{"formula": "gaseous TiCpMe", "case": "name: (cyclopentadienyl)(methyl)titanium", "xc": "ωB97M-V//ωB97X-D3(BJ)", "remark": "the singlet is spin-contaminated, so the true gap is probably about twice this", "singlet–triplet splitting ΔEST (singlet minus triplet, no ZPE) [eV]": 0.30}
{"formula": "gaseous NbCl3", "case": "name: niobium trichloride", "xc": "B2GP-PLYP-D3(BJ)//ωB97X-D3(BJ)", "remark": "the singlet is spin-contaminated, so the true gap may differ much", "singlet–triplet splitting ΔEST (singlet minus triplet, no ZPE) [eV]": 0.20}
{"formula": "gaseous ZrCpBr2⁻", "case": "triplet, anion of: dibromo(cyclopentadienyl)zirconium", "xc": "ωB97M-V//ωB97X-D3(BJ)", "remark": "the singlet is spin-contaminated, so the true gap may differ much; a ground state's spin is unsure", "singlet–triplet splitting ΔEST (singlet minus triplet, no ZPE) [eV]": 0.13}
{"formula": "gaseous Ir(N2)⁺", "case": "triplet, cation of: (dinitrogen)iridium", "xc": "B2GP-PLYP-D3(BJ)//ωB97X-D3(BJ)", "remark": "the singlet is spin-contaminated, so the true gap is probably about twice this", "singlet–triplet splitting ΔEST (singlet minus triplet, no ZPE) [eV]": 0.26}
{"formula": "gaseous MoO(NH2)⁺", "case": "triplet, cation of: amidooxomolybdenum", "xc": "ωB97M-V//ωB97X-D3(BJ)", "remark": "the singlet is spin-contaminated, so the true gap is probably about twice this", "singlet–triplet splitting ΔEST (singlet minus triplet, no ZPE) [eV]": 0.26}
{"formula": "gaseous MoMe(CO)2⁺", "case": "triplet, cation of: dicarbonyl(methyl)molybdenum", "xc": "r2SCAN-D4//ωB97X-D3(BJ)", "remark": "the singlet is spin-contaminated, so the true gap is probably about twice this", "singlet–triplet splitting ΔEST (singlet minus triplet, no ZPE) [eV]": 0.29}
{"formula": "gaseous Sn(hmds)⁻", "case": "triplet, anion of: (bis(trimethylsilyl)amido)tin", "xc": "B2GP-PLYP-D3(BJ)//ωB97X-D3(BJ)", "remark": "the singlet is spin-contaminated, so the true gap is probably about twice this", "singlet–triplet splitting ΔEST (singlet minus triplet, no ZPE) [eV]": 0.22}
{"formula": "gaseous MoSF3⁻", "case": "triplet, anion of: trifluorosulfidomolybdenum", "xc": "r2SCAN-D4//ωB97X-D3(BJ)", "remark": "the singlet is spin-contaminated, so the true gap is probably about twice this", "singlet–triplet splitting ΔEST (singlet minus triplet, no ZPE) [eV]": 0.33}
{"formula": "gaseous RuF6", "case": "name: ruthenium hexafluoride", "xc": "ωB97M-V//ωB97X-D3(BJ)", "remark": "the singlet is spin-contaminated, so the true gap is probably about twice this", "singlet–triplet splitting ΔEST (singlet minus triplet, no ZPE) [eV]": 0.31}
{"formula": "gaseous ZrCp2", "case": "name: bis(cyclopentadienyl)zirconium", "xc": "ωB97M-V//ωB97X-D3(BJ)", "remark": "the singlet is spin-contaminated, so the true gap is probably about twice this", "singlet–triplet splitting ΔEST (singlet minus triplet, no ZPE) [eV]": 0.12}
{"formula": "gaseous ReOF3", "case": "name: trifluorooxorhenium", "xc": "PBE0-D3(BJ)//ωB97X-D3(BJ)", "remark": "the singlet is spin-contaminated, so the true gap may differ much", "singlet–triplet splitting ΔEST (singlet minus triplet, no ZPE) [eV]": 0.25}
{"formula": "gaseous MoOCl3⁻", "case": "triplet, anion of: trichlorooxomolybdenum", "xc": "B2GP-PLYP-D3(BJ)//ωB97X-D3(BJ)", "remark": "the singlet is spin-contaminated, so the true gap is probably about twice this", "singlet–triplet splitting ΔEST (singlet minus triplet, no ZPE) [eV]": 0.29}